DFT results

crystal  space group  system  theory  remark  result
Ag$_{2}$SnY$_{2}$  P4/mbm, No. 127  -  MS0  -  average DOS within approximately ±0.2 eV of the Fermi level 0.548 states/eV per atom
TaMoN2  P-6m2  -  r²SCAN+SOC  -  average DOS within approximately ±0.2 eV of the Fermi level 0.362 states/eV per atom
Al$_{2}$Au$_{4}$CuMg  R$\bar{3}$m, No. 166  -  vdW-DF-cx  -  average DOS within approximately ±0.2 eV of the Fermi level 0.266 states/eV per atom
SrZn2Al5  Immm  (010) surface, 7.3 Å film  r²SCAN+SOC  doubtful  average DOS within approximately ±0.2 eV of the Fermi level 0.469 states/eV per atom
BiGePd  C2/m, No. 12  -  PBEsol  -  average DOS within approximately ±0.2 eV of the Fermi level 0.347 states/eV per atom
Ge$_{2}$Pd$_{7}$Sn  I4/mmm, No. 139  (100) slab, 4.0 Å thick film  rev-vdW-DF2  doubtful  average DOS within approximately ±0.2 eV of the Fermi level 0.477 states/eV per atom
MnP-type RhSb  -  (001) slab, 12.6 Å thick film  vdW-DF3-opt1  -  average DOS within approximately ±0.2 eV of the Fermi level 0.445 states/eV per atom
Al$_{3}$Hf$_{3}$PdRh$_{2}$  P$\bar{6}$2m, No. 189  (10$\bar{1}$0) slab, 12.3 Å thick film  HSE06  -  average DOS within approximately ±0.2 eV of the Fermi level 0.503 states/eV per atom
B$_{2}$NiRh$_{3}$  C2/m, No. 12  (100) slab, 5.5 Å thick film  N12  -  average DOS within approximately ±0.2 eV of the Fermi level 1.238 states/eV per atom
InMgNi  Pnma, No. 62  (010) slab, 8.6 Å thick film  r2SCAN  -  average DOS within approximately ±0.2 eV of the Fermi level 0.516 states/eV per atom
CuLa$_{4}$Mg  P4/mmm, No. 123  -  PBEsol  -  average DOS within approximately ±0.2 eV of the Fermi level 1.303 states/eV per atom
As$_{2}$NiTi$_{6}$  -  (10$\bar{1}$0)-oriented slab, film thickness ~12 Å, plane indexed on the ordered lattice, Zr replacing the outermost Ti atoms  r2SCAN  -  average DOS within approximately ±0.2 eV of the Fermi level 0.689 states/eV per atom; degree of spin polarisation around E$_{F}$ 9.44 %; maximum local spin moment 0.375 μB
Hf2PdCu2  P4/mbm  (100) surface, 13.6 Å film  vdW-DF3-opt2  -  average DOS within approximately ±0.2 eV of the Fermi level 0.853 states/eV per atom
RhGaSb  F-43m  (110) surface, 6.5 Å film  r2SCAN  -  average DOS within approximately ±0.2 eV of the Fermi level 0.692 states/eV per atom
TiNb4Mo5  P4/mmm  -  rVV10  -  average DOS within approximately ±0.2 eV of the Fermi level 0.849 states/eV per atom
Ge$_{6}$TaTi$_{2}$  C222, No. 21  -  PBEsol  -  average DOS within approximately ±0.2 eV of the Fermi level 0.331 states/eV per atom; Voigt–Reuss–Hill shear modulus 106.3 GPa; modulus of elasticity (Hill average) 255.0 GPa; Poisson's ratio from the Hill-averaged bulk and shear moduli 0.199; polycrystalline longitudinal sound velocity 5.788 km s⁻¹; v$_{t}$ (polycrystal) 3.548 km s⁻¹
Au$_{3}$Lu  -  (100)-oriented slab, about 7 Å thick, with silver in place of the outermost gold  HSE06  -  average DOS within approximately ±0.2 eV of the Fermi level 0.271 states/eV per atom
NbPdTa  P4/nmm, No. 129  (100) slab, 4.9 Å thick film  PBEsol  -  average DOS within approximately ±0.2 eV of the Fermi level 1.058 states/eV per atom
LaRh$_{2}$  P6$_{3}$/mmc, No. 194  (10$\bar{1}$0) slab, 4.6 Å thick film  r2SCAN  -  average DOS within approximately ±0.2 eV of the Fermi level 1.261 states/eV per atom
V3Cr2Ru  P4/mmm  (110) surface, 8.2 Å film  PBEsol  -  average DOS within approximately ±0.2 eV of the Fermi level 1.044 states/eV per atom
Li$_{2}$O$_{6}$RuSn  Pnn2, No. 34  (100) slab, 7.4 Å thick film  vdW-DF  -  average DOS within approximately ±0.2 eV of the Fermi level 0.297 states/eV per atom; degree of spin polarisation around E$_{F}$ -13.20 %
BiRhSr  P2$_{1}$/m, No. 11  -  PBEsol  -  average DOS within approximately ±0.2 eV of the Fermi level 0.532 states/eV per atom
Sc2AgGa2  C2/m  (010) surface, 6.3 Å film  HSE06  -  average DOS within approximately ±0.2 eV of the Fermi level 0.665 states/eV per atom
CaLa$_{2}$Zn  P4mm, No. 99  -  r2SCAN  -  average DOS within approximately ±0.2 eV of the Fermi level 1.159 states/eV per atom; mean carrier speed at the Fermi energy 2.889 10⁵ m/s